According to DFT (r2SCAN), Mg5SSeTe3 (R3m) has a cell volume per atom of 30 Å3/atom. At the DFT (r2SCAN) level, orthorhombic Ga₂AlP₃ (C222₁) shows a lowest zone-centre optic mode frequency (negative when imaginary) of 103.8 cm⁻¹, an average κL at 300 K of 45.15 W m-1 K-1 and a κl,avg (300 K, no isotope scattering) of 46.05 W m-1 K-1. At the PET-OMat-S+D3(BJ) (machine-learned potential) level, tetragonal RbMgSb (P4/nmm) (remark: without LO-TO splitting) shows a highest optical phonon frequency at Γ of 261 cm⁻¹. According to DFT (PBEsol), BeCd2Zn2S5 (Imm2) (remark: without LO-TO splitting) has a highest optical phonon frequency at Γ of 533 cm⁻¹.